Computed values

ordered GeTe0.5S1.5 [Cmm2] by r2SCAN+rVV10 => formation energy per atom -0.24 eV atom⁻¹
V4Mg2O9 [C2/c] by r2SCAN => rigidity modulus 96 GPa, Young's modulus 248 GPa
ZnBeScPO4F4 [I-4m2] by HSE06 => computed minimum direct band gap 6.52 eV
Co2FeTi [Fm-3m] by r2SCAN => ρ 7.46 g/cm3, energy relative to competing phases 7 meV per atom, cohesive energy per atom 5.01 eV atom⁻¹, electronic density of states at the Fermi level N(E_F) 0.46 per eV per atom